Mg2C3 [C2/m], +3% biaxial strain in the (100) plane, other dimensions held
functional: r²SCAN+rVV10
energy relative to the unstrained cell: 13.45 meV/atom
mean in-plane stress, positive in tension: 6.449 GPa

trigonal Ga2In2As3Sb [P3m1]
functional: optB88-vdW
volume: 28.8 Å³ per atom

C15 Co2Nb, under uniaxial strain of +3% in the [111] direction, other dimensions fixed
functional: r2SCAN
mean distance to the nearest neighbour: 2.505 Å
shortest distance from Nb to its first shell of neighbours: 2.773 Å
longest distance from Nb to its first shell of neighbours: 2.941 Å

hexagonal InHf2N [P6_3/mmc]
functional: r²SCAN+rVV10
energy of formation: -1.19 eV per atom

Sr2SH2 [I4/mmm]
functional: DD-RSH-CAM
computed band gap: 4.23 eV

monoclinic Ta2GaTiC4 [P2/m]
functional: PBEsol
elastic Debye temperature: 586.5 K

orthorhombic Ni4Pt2CoFe [C222]
functional: PET-OMat-S (machine-learned potential)
shear modulus (Hill average): 92.50 GPa
Young's modulus (Hill average): 218.9 GPa
highest zone-centre vibration of the computed cell: 266.2 cm⁻¹
energy of mixing from CoPtNi2 and FePtNi2 in the I-4m2 structure: 0.497 meV/atom
Poisson's ratio (Hill average): 0.183
longitudinal speed of sound in a polycrystal: 4.348 km/s

HfZr2C2 [R-3m]
functional: PET-MAD-S 1.6 (machine-learned potential)
energy of formation: -0.90 eV per atom